DFT results

Crystal  Method  Remark  Result
amorphous Hf0.83Lu0.12Al0.05O0.766N0.766  r2SCAN with HSE06's shift  a learned potential made the glass  calculated Tauc gap 3.41 eV; refractive index at 633 nm 2.425
amorphous 67.5SiO2·17.9B2O3·14.6Na2O  r2SCAN with HSE06's shift  a learned potential made the glass  calculated Tauc gap 6.73 eV; refractive index at 633 nm 1.479
amorphous 79.3SiO2·11.7B2O3·8.9CaO  r2SCAN with HSE06's shift  a learned potential made the glass  calculated Tauc gap 7.26 eV; refractive index at 633 nm 1.482
amorphous Si0.95Zr0.05O0.528N0.981  r2SCAN with HSE06's shift  a learned potential made the glass  calculated Tauc gap 4.13 eV; refractive index at 633 nm 1.898
amorphous 50SiO2·25TiO2·25ZrO2  r2SCAN with HSE06's shift  a learned potential made the glass  calculated Tauc gap 4.58 eV; refractive index at 633 nm 1.833
amorphous 73.4SiO2·15.8Li2O·10.8B2O3  r2SCAN with HSE06's shift  a learned potential made the glass  calculated Tauc gap 7.22 eV; refractive index at 633 nm 1.504
amorphous As20Se40S40  r2SCAN with HSE06's shift  a learned potential made the glass; this method failed a lab check: Tauc gap, between like materials  calculated Tauc gap 1.75 eV
amorphous (ZrO2)0.89(TiO2)0.11  r2SCAN with HSE06's shift  a learned potential made the glass  calculated Tauc gap 4.42 eV; refractive index at 633 nm 2.232
amorphous Si0.43Y0.26Al0.24B0.07O1.247N0.312  r2SCAN with HSE06's shift  a learned potential made the glass  calculated Tauc gap 5.08 eV; refractive index at 633 nm 1.769
amorphous Ge34Si8Se24S34  r2SCAN with HSE06's shift  a learned potential made the glass; this method failed a lab check: Tauc gap, between like materials  calculated Tauc gap 1.60 eV
amorphous Ge21Sb22Te29Se28  r2SCAN with HSE06's shift  a learned potential made the glass; this method failed a lab check: Tauc gap, between like materials  calculated Tauc gap 0.830 eV
amorphous Hf61La39 oxynitride with 8% N  r2SCAN with HSE06's shift  a learned potential made the glass  calculated Tauc gap 4.36 eV; refractive index at 633 nm 2.112
amorphous 39.7La2O3·19Bi2O3·33.3HfO2·7.9PbO  r2SCAN with HSE06's shift  a learned potential made the glass  calculated Tauc gap 3.54 eV; refractive index at 633 nm 2.187
amorphous Si0.88B0.12O1.293N0.431  r2SCAN with HSE06's shift  a learned potential made the glass  calculated Tauc gap 5.28 eV; refractive index at 633 nm 1.600
amorphous Si0.63Al0.37O0.591N0.816  r2SCAN with HSE06's shift  a learned potential made the glass  calculated Tauc gap 5.10 eV; refractive index at 633 nm 1.868
amorphous Ge15Si22Te50Se13  r2SCAN with HSE06's shift  a learned potential made the glass; this method failed a lab check: Tauc gap, between like materials  calculated Tauc gap 0.982 eV